Q: What does PBEsol give for TaNbAs4 (Cm) (+3% uniaxial strain along [001], other dimensions held)?
A: The energy relative to the unstrained cell is 13.15 meV/atom and the uniaxial stress, positive in tension is 7.694 GPa.

Q: What does PBEsol give for Cs2OsO2F4 (C2/m) (-2.4% uniaxial strain along [001])?
A: The energy relative to the unstrained cell is 0.743 meV/atom and the uniaxial stress, positive in tension is -0.547 GPa.